DFT results

Compound	Symmetry	Functional	Incompressibility [GPa]
rhombohedral zinc germanium nitride	R3m, No. 160	PET-OMAD-S (machine-learned potential)	158